We ran HSE12s on the (11-20) facet of Ti (titanium) (#166) (5.8 Å film) (remark: doubtful: it includes the strain energy of another functional's geometry) and found that its surface formation energy is 2.07 J/m^2. In experiments on Ti (P63/mmc), the mean surface energy is 1.7 J/m².
We ran DFT-r2SCAN on Zn2La3(1 0 1) (#139) (11.0 Å film) and found that its surface formation energy is 0.98 J/m^2.
We ran rev-vdW-DF2 on the (0001) surface of Rh3Pt (P63/mmc) (4.4 Å film) (remark: doubtful: it includes the strain energy of another functional's geometry) and found that its surface formation energy is 2.12 J/m^2.
We ran DFT-HSE06 on the (0 1 0) facet of Cu2SnS3 (dicopper tin trisulfide) (#44) (22.8 Å film) (remark: doubtful: it includes the strain energy of another functional's geometry) and found that its surface formation energy is 0.25 J/m^2.
We ran DFT-r2SCAN on ordered Cs1.5Rb0.5KSb(11-20) (#156) (6.1 Å film) and found that its surface formation energy is 0.18 J/m^2.
We ran MS-B86bl on SnHgCa(11-20) (#186) (9.6 Å film) (remark: doubtful: it includes the strain energy of another functional's geometry) and found that its surface formation energy is 0.70 J/m^2.
We ran SevenNet-0 (machine-learned potential) on the (101) surface of InGaTe2 (I4/mcm) (5.2 Å film) and found that its surface formation energy is 0.10 J/m^2.
When WTa4(1 0 0) (#87) (10.9 Å film) is calculated with DFT-PBEsol, the surface formation energy is 3.17 J/m^2.
When YLaGeSe(11-20) (#160) (8.4 Å film) is calculated with HSE12s (remark: doubtful: it includes the strain energy of another functional's geometry), the surface formation energy is 1.14 J/m^2.
We ran DFT-HSE06 on Co3RhMn4(1 0 0) (#139) (10.1 Å film) (remark: doubtful: it includes the strain energy of another functional's geometry) and found that its surface formation energy is 1.24 J/m^2.
When Pb3TeO4I2(0 1 0) (#38) (11.4 Å film) is calculated with SCAN+rVV10 (remark: doubtful: it includes the strain energy of another functional's geometry), the surface formation energy is 0.59 J/m^2.
We ran MACE-MPA-0 (machine-learned potential) on Zn2MgP2(11-20) (#164) (3.9 Å film) and found that its surface formation energy is 0.63 J/m^2.